Simulation summary

| Compound | Space group | Case | Functional | Remark | Result |
|---|---|---|---|---|---|
| Ta3Te2Se | P-6m2, #187 | - | DFT-r2SCAN | - | density of states within about 0.2 eV of the Fermi energy 0.715 states/eV per atom |
| WSeTe | - | sheet, biaxial in-plane strain ε = +3% | DFT-PBEsol | - | lowest optical phonon frequency at Γ (imaginary shown as negative) 138.2 cm^-1 |
| ordered In0.25Ga0.5Al0.25Sb | Pmm2, #25 | -0.5% uniaxial deformation along [100] | PET-OMAD-S (machine-learned potential) | - | E_strained − E_unstrained 0.162 meV/atom; uniaxial stress σ (positive in tension) -0.337 GPa |
| ordered W0.5Mo0.5HfS2.5Se1.5 | Pm, #6 | - | PBE+D3(BJ) | - | cell volume per atom 20.1 Å³ per atom |
| rhombohedral BiAlO3 | R3c, #161 | sheared by +1.8% between the [0001] and [1-100] axes | DFT-PBE | doubtful | CBM effective mass 0.41 m₀ |
| Li2CuS2 | P-4m2, #115 | ordered, space group P-4m2, 33% unlike pairs | DFT-PBE | doubtful | density of states within about 0.4 eV of the Fermi energy 0.596 states/eV per atom |
| ordered Cd0.5Zn0.5Te | P-4m2, #115 | -0.5% uniaxial deformation along [100] | bond-order (force field) | without LO-TO splitting | top zone-centre optical mode 237 cm^-1 |
| Hf3SnO8 | C222, #21 | - | DFT-r2SCAN | doubtful | orientationally averaged effective hole mass (harmonic average) 2.827 m₀ |